Calculated properties

At the LDA level, the (110) tetragonal NaTaN2 surface [I-42d] (15.0 Å slab) shows an ionisation energy of 4.2 eV.
At the HSE06 level, the (10-10) surface of MgCu5 [R32] (3.9 Å film) shows a theoretical energy band gap of 0.0 eV.
At the PBEsol level, a neutral C vacancy in Hf2ZnC [R-3m] (28-atom cell, from the pure elements) shows a defect formation enthalpy ΔHf of 3.0 eV.
According to PBEsol, Mg at the Ge position (Mg_Ge) (site 1 of 2) in Fe2P-type Pt2Ge (doped with 16.7% magnesium) has an average nearest-neighbor distance at the 9-coordinate dopant site of 2.607 Å and a relative change in volume per atom of 0.573 %.